Computed values

Within rev-vdW-DF2//r2SCAN+rVV10, NH2/AlN(0001) with OH and H2O on the top-layer Al atoms in a 3:1 ratio (coverage 1.00 per nm², intact) (remark: not checked against measurements; the slab has an unscreened polarization field; the surface is metastable, as it has a lower form) is found to have an adsorbate binding energy E_b (more negative = stronger binding) of -0.49 eV. An O atom (neighbours Ga at 1.82 Å (which has 4 O), In at 2.11 Å (6 O), In at 2.19 Å (5 O)) in In-Ga-Zn oxide (amorphous, 3:1:1 metal atomic ratio) (defect-free, quenched sample 7) was studied in r2SCAN ΔSCF (remark: not checked against measurements; a learned potential made the glass), where its ΔBE(O 1s) relative to the O mean in the defect-free film equals 0.60 eV. Within DFT (r2SCAN), a Si dangling bond (backed by two N and one O) with added O near the interface of Si4O5N2 on Si(001) (4.1 Å into the amorphous Si4O5N2 from interface 1) (remark: one site in one model; a lower structure may be missing; the passivant also bonds to other atoms; its rebonding leaves an atom further out short of a bond; the same calculation in HSE06 missed its lab check) is found to have a thermodynamic transition level ε(0/-1) relative to the Si valence band maximum of 0.74 eV. An H atom (of a hydroxyl; nearest O at 1.000 and 1.73 Å; its O has Ga at 2.05 Å (which has 5 O), In at 2.20 Å (6 O), In at 2.47 Å (5 O)) at interstitial H (charge +1; as a hydroxyl; nearest metals Ga at 2.4 Å, In at 2.6 Å, In at 2.7 Å, In at 2.9 Å and In at 3.1 Å) in amorphous In-Ga oxide (In:Ga = 3:1) was studied in LAK on r2SCAN geometries (remark: such values missed their lab check, which had only other elements; a learned potential made the glass), where its ²H quadrupole coupling constant C_Q equals 0.192 MHz and its quadrupolar asymmetry equals 0.04. Within RPBE//r2SCAN+rVV10, hydroxylated, reconstructed tetragonal SrTiO3(001) with a SrO termination, twofold Sr-bridging OH and lattice OH, following replacement of 3.3 OH per nm² by Br (1.21 nm² cell) is found to have a ΔV_vac relative to the unmodified surface, referenced to the bulk-like potential in the slab interior of 2.78 eV. Within DFT (r2SCAN), P diffusion along the coincidence interface of Rh(111) with Al-terminated α-Al2O3(0001) (matched at 3:1 surface cells, rotated by 30°, Al2O3 strained by -2.2% and -2.2%) (remark: this method missed its lab check; an idealized interface; the cell's two interfaces act on each other across the thin layer) is found to have an energy of P in the substitutional position above its ground-state configuration there of 0.00 eV, an energy of the P–vacancy complex on Rh sites above the most stable P configuration there of 0.66 eV and a P interstitial(cy) energy relative to the P ground-state configuration there of 1.00 eV. the decomposition of SiH2I2* to SiHI2* + H* on the Co/Si termination of CoSi(100) in the presence of preadsorbed cobalt (20.5 atoms/nm²) (1.17 nm² cell) was studied in harmonic transition-state theory on RPBE//rev-vdW-DF2 (remark: the saddle is mainly another motion than the bond's breaking; further bonds break past the saddle), where its base-10 logarithm of the reactive sticking coefficient at 300 °C equals -4.7. Within DD-RSH-CAM, Rh at the Ti position (Rh_Ti) in tetragonal PbTiO3 (remark: a charge may not be stable) is found to have a maximum stable charge state of 3 e. Within ωB97M-V/SMD//B3LYP-D4, the Si–Si cleavage step in silicon wet etching by aqueous OH⁻ with N(CH3)4⁺ (cluster model Si(SiH3)2F-SiH3) (3 further explicit waters, etchant at 1 mol/L, its parts already together, associative path) (remark: this method missed its lab check) is found to have a reactant complex (RC) electronic energy relative to infinitely separated reactants of -45.2 kJ/mol, an electronic energy of the adduct intermediate relative to the separated reactants of -89.6 kJ/mol, a ΔE_TS2 vs. isolated reactants, Si-Si scission + H transfer of -51.0 kJ/mol and an electronic energy change from the isolated reactants to the product complex of -169.0 kJ/mol. Within PBE0-D3(BJ)//ωB97X-D3(BJ), gaseous Cu(NH2)2I (remark: spin-contaminated) is found to have a ΔE_ST (triplet minus singlet) of 13.8 kJ/mol. Within r2SCAN on HSE06 geometries, a complex of Pt at a substitutional site and Te at a substitutional site (Pt_Si–Te_Si) in diamond cubic Si (charge +1, spin 1/2, about Cs symmetry, nucleus: Pt with 3 Si at 2.32 to 2.33 Å and 1 Te at 2.59 Å, part of the defect and with the most spin) (remark: transition-metal guests' couplings missed their lab check; much of the isotropic part may be the PAW potential's error; the orbital term is left out, and may be large; in a test radical the isotropic part was over 25% off the all-electron value) is found to have an A_iso(¹⁹⁵Pt) of -365 MHz. Within binary-encounter-Bethe (BEB) theory on Hartree-Fock orbitals with an ωB97M-V threshold, gaseous BMe2(NCO) (name: (isocyanato)dimethylborane) (remark: this method missed its lab check) is found to have a total electron ionization (EI) cross-section maximum of 11.3 Å². Within r2SCAN-D4//ωB97X-D3(BJ), the Ru(CH2CHCHCH2)(CO)2···H2O precursor complex on the gas-phase oxidative-addition pathway to RuH(CH2CHCHCH2)(OH)(CO)2 (singlet) (remark: not checked against measurements) is found to have a 298 K enthalpy referenced to the isolated reactants of -57.2 kJ/mol. A Ga atom (with a share of the trapped electrons; neighbours O at 1.92, 1.92 and 1.93 Å; nearest metal Zn at 2.54 Å; 1.42 Å from the defect) at an O vacancy with one H 2.5 Å away (charge -1; as H on metal; the missing O was bonded to 2 Ga and 1 Zn; the metals nearest to the vacant site are Ga at 1.4 Å, Zn at 1.6 Å, Ga at 2.9 Å, Ga at 3.4 Å and Zn at 3.4 Å) in In-Ga-Zn oxide (amorphous, 2:3:1 metal atomic ratio) was studied in DFT (r2SCAN) (remark: a learned potential made the glass; metals trap two of the electrons, and in HSE06 such forms are almost never as stable as charge +1), where its n_s(defect) − n_s(no defect) within the same atom's sphere equals 0.12. the aqueous cleavage of the Si-N bond of Si(NHSiH3)2(NH2)-NH2 (a cluster model of silicon nitride) by H2PO4⁻ (3 further explicit waters, etchant at 1 mol/L, associative path) was studied in ωB97M-V/SMD//B3LYP-D4 (remark: this method missed its lab check), where its reactant complex (RC) electronic energy relative to infinitely separated reactants equals -40.9 kJ/mol, its TS1 electronic energy relative to the free reactants (Si-O bond forms) equals -33.8 kJ/mol, its ΔE_el (separated reactants → INT1 adduct) equals -97.6 kJ/mol, its ΔE_elec of INT2 (adduct) vs. separated reactants equals -98.9 kJ/mol, its ΔE_elec of the H-transfer transition state TS2 vs. separated reactants equals -79.9 kJ/mol and its electronic energy of adduct INT3 minus the sum of the electronic energies of the isolated reactants equals -104.2 kJ/mol. the surface reaction AlH(CH3)2* → Al(CH3)2* + H* on NiAl (110), Al/Ni-terminated, carrying 3.7 Cp per nm² beforehand (1.64 nm² cell) was studied in RPBE//rev-vdW-DF2 (remark: the layer rearranges into a higher form than its reference, and a lower one may exist), where its forward activation barrier from the adsorbed reactant equals 0.23 eV. Within optB86b-vdW, the HfSSe/HfSe2 heterobilayer (HfSSe on top, ordered S-Hf-Se from the bottom) under interlayer sliding from AbC AbC to AbC BcA stacking (sites lettered from the bottom, anions in capitals, strained to a common lattice) (remark: not checked against measurements; sensitive to the choice of valence shells) is found to have an AbC AbC stacking interlayer binding energy of 22.05 meV Å⁻², an energy barrier for sliding out of AbC AbC stacking of 30.50 meV per unit cell, a sliding energy barrier per unit area, starting from AbC AbC stacking of 2.576 meV Å⁻², a barrier for layer sliding away from the AbC BcA registry of 3.20 meV per unit cell and a peak sliding shear stress from the AbC AbC stacking configuration of 472 MPa. the reaction Si3H8* → SiH3SiH2* + SiH3* on Si-terminated NiSi2(111) precovered with 15.6 Ni per nm² (1.15 nm² cell) was studied in RPBE//rev-vdW-DF2 (remark: not checked against measurements; an adsorbate has partly split; it may split as it lands), where its reaction energy relative to isolated adsorbed species, without coadsorbate interactions equals -1.04 eV. C on O's site next to Sn on Hf's site in monoclinic HfO2 in P21/c (on the O site with 3 Hf neighbours at a mean 2.08 Å, net spin 1 μB at charge +1 and 2 μB at charge 0) was studied in DFT (r2SCAN) (remark: one charge is never the lowest (negative U); the spin is unsure; one vibration describes it poorly; the host also self-traps holes; such barriers missed their lab check, and real ones can be far lower), where its hole capture barrier E_b (classical, CCD, initial charge state q = 0) equals 0.00 eV. A complex of Mg at a substitutional site and H at an interstitial site (Mg_C–H_i) in diamond (C) (charge 0, spin 1/2, about Cs symmetry, nucleus: C with 4 C at 1.50 to 1.55 Å, 2.33 Å from the atom with the most spin, mean of 2 alike) was studied in r2SCAN on HSE06 geometries, where its Voronoi spin population of the atom equals 0.020 electrons. The reaction Cl* + H* → HCl (ligand's removal by adsorbed hydrogen; following HCl → Cl* + H*) on clean copper (111) surface (0.88 nm² cell) was studied in r2SCAN+rVV10, where its transition-state interatomic distance of the H–Cl bond made in the reaction equals 1.57 Å, its length of the shortest of 3 scissile H–Cu bonds in the TS geometry equals 1.92 Å, its length of the longest of 3 scissile H–Cu bonds in the TS geometry equals 3.12 Å, its length of the shortest of 3 scissile Cl–Cu bonds in the TS geometry equals 2.45 Å, its length of the longest of 3 scissile Cl–Cu bonds in the TS geometry equals 3.87 Å and its lower limit of the transition-state imaginary frequency equals 697 cm⁻¹. a free-standing ZrO2 slab (parent phase: tetragonal P42/nmc, orientation: (101), cation layers: 6) (indexed on a 3.6 × 3.6 × 5.2 Å cell, bare, doped with 1 Ba for Zr and 1 O vacancy per 45 Å² cell, dopants in the second cation layer) was studied in r2SCAN+rVV10 (remark: not checked against measurements), where its doping energy per Ba atom, rock-salt BaO source and m-ZrO2 sink equals 0.265 eV per Ba and its E_vac offset change vs. undoped film (dopant-side face − far face) equals -0.56 eV. Within RPBE + transition-state theory with a kT/h prefactor, a near-interface Si dangling-bond defect backed by one N and two C at nitrided SiO$_{2}$ on 4H-SiC(11$\bar{2}$0) (0.6 Å into the 4H-SiC from interface 1, total charge 0, reaction: Si• + H2O → Si-OH + H) (remark: one path at one site in one model; the bonds that change differ from those named; the reactants have a lower arrangement; not checked against measurements) is found to have an order of magnitude, log10(k/s⁻¹), of the forward rate with zero-point vibrational energy correction at 125 °C of 5.7 and an order of magnitude, log10(k/s⁻¹), of the forward rate with zero-point vibrational energy correction at 400 °C of 8.9. An N atom (bonded to 3 Si at 1.71 to 1.78 Å; 4.8 Å from the defect's centre; 5.3 Å into the amorphous Si3N4 from the interface at the N face (000-1) of GaN) at an N vacancy (charge 0; spin moment 1 μB; 5.1 Å into the amorphous Si3N4 from the interface at the Ga face (0001) of GaN) in a stack of Si3N4/GaN (polar faces) was studied in HSE06 ΔSCF (remark: atoms' shifts narrowly missed their lab check; one small model of the interface; the mean of any spin-split line; includes a wider rearrangement of the stack; atoms move off their sites; a lower structure may be missing), where its defect-induced shift in the N 1s binding energy of the same atom equals -0.26 eV. The reaction Si-O + HBr → Si-Br + H-O of one molecule with one Si-O bond in a-SiOCN containing 11 at.% H (Si40O40N18C10H14 cell) (at one 1.63 Å bond picked for a low transition state, with the attacked Si bonded to 4 O, and the leaving O to 2 Si at an angle of 156° to the bond, at the transition state) was studied in r2SCAN+rVV10 (remark: the glass is a bond-switching model), where its imaginary wavenumber ν̃‡ with the spectator glass atoms fixed equals 24 cm⁻¹, its distance between the attacked Si and the leaving O equals 1.85 Å, its Si–Br_mol distance at the attacked Si equals 2.66 Å, its d(Br_molecule–H_transferred) equals 2.03 Å and its distance of the transferred hydrogen atom from the leaving oxygen atom equals 1.02 Å. Within ωB97X-D3(BJ), the gas-phase ligand exchange Rh(Me-amd)(CO)2 + Zn(C2H5)2 → Rh(C2H5)(CO)2 + Zn(Me-amd)(C2H5) (Me-amd: N,N'-dimethylacetamidinate) is found to have a Rh-C distance (new bond, first product) of 2.05 Å, a Mayer bond order of the new Rh-C bond in the first product of 0.75 and a Hirshfeld charge of Rh in the first product of 0.14 e. An H atom (neighbours Ga at 1.59 Å (which has 3 O), Zn at 1.96 Å (4 O); nearest O at 2.42 and 2.55 Å) at an O vacancy holding one H (charge -1; as H on metal; the missing O was bonded to 1 Ga and 3 Zn; nearest metals Ga at 1.7 Å, Zn at 1.8 Å, Zn at 2.3 Å, Zn at 2.6 Å and Zn at 3.1 Å) in amorphous Ga-Zn-O with Ga:Zn = 1:5 was studied in LAK on r2SCAN geometries (remark: such values missed their lab check, which had only other elements; a learned potential made the glass; it may ionize in a larger cell; metals trap two of the electrons, and in HSE06 such forms are almost never as stable as charge +1), where its ²H quadrupole coupling constant C_Q equals 0.078 MHz and its quadrupolar asymmetry equals 0.10. Sb at the Ga position (Sb_Ga) in luzonite Ga0.75Al0.25As (an ordered alloy) was studied in DD-RSH-CAM (remark: a charge may not be stable), where its (-/0) level relative to the valence band maximum equals 1.81 eV and its (-/0) level's depth below the conduction band minimum equals 0.09 eV. Within PBEsol on rescaled r2SCAN geometries, cleavage along a (111) plane doped with Ru at Rh sites in Rh in Fm-3m (4.0 Ru per nm² or 1 per 4 primitive cells of the plane, neutral cell, cut between atomic planes 2.19 Å apart) (remark: not checked against measurements; may be of another magnetic state) is found to have a relaxed work of separation W_sep (both surfaces combined) of 5.07 J/m². Within DFT (r2SCAN), RuSi in Pm-3m (in shear on (112) along [11-1], other stresses relaxed) (remark: past the first instability in r2SCAN) is found to have a minimum phonon frequency over q-points commensurate with a small supercell at a shear strain of 14% (excluding acoustic modes at Γ, imaginary given as negative) of -2.44 THz and a minimum phonon frequency over q-points commensurate with a small supercell at a shear strain of 21% (excluding acoustic modes at Γ, imaginary given as negative) of -4.03 THz. Within DD-PBE0 on HSE06 geometries, Ga on As's site next to S on As's site in zinc-blende GaAs in F-43m (charge +1, spin 1, about Cs symmetry, nucleus: Ga with 3 As at 2.44 to 2.47 Å and 1 Ga at 2.52 Å, 2.52 Å from the atom with the most spin) (remark: the ground state is unsure; the isotropic part lacks core polarization) is found to have an A_iso(⁶⁹Ga) of 110 MHz and a ⁶⁹Ga anisotropic hyperfine parameter b (A∥ = a + 2b) of 21.4 MHz. Within LAK on r2SCAN geometries, a Ga atom (neighbours O at 1.85, 1.88, 1.96, 2.01 and 2.17 Å; nearest metal Ga at 3.03 Å; 1.77 Å from the defect) at an O vacancy (charge +2; the missing O was bonded to 3 Ga; nearest metals Ga at 1.8 Å, Ga at 2.5 Å, Ga at 2.5 Å, Ga at 2.5 Å and Ga at 3.1 Å) in a-Ga2O3 (remark: such values missed their lab check; a learned potential made the glass; includes a lasting rearrangement of the glass) is found to have a gallium-71 quadrupolar coupling C_Q of -17.6 MHz and a quadrupolar asymmetry of 0.77.